Calculated properties

wurtzite AlN [P6_3mc, No. 186], vanadium dopant on an aluminum site, charge +1, spin 1/2, about Cs symmetry, nucleus: N with 1 V at 1.91 Å and 3 Al at 1.92 to 1.93 Å, 1.91 Å from the atom with the most spin, mean of 3 alike
functional: r2SCAN on HSE06 geometries
remark: sensitive to the k-mesh; in a test radical the isotropic part was over 25% off the all-electron value
isotropic ¹⁴N hfcc: -2.56 MHz
axial part b of the ¹⁴N hyperfine interaction (A∥ = a_iso + 2b): 1.59 MHz